We ran HSE06 on the (100) facet of NbAsO5 (niobyl arsenate) (P4/n) (16.5 Å film) and found that its calculated Eg (direct) is 4.221 eV.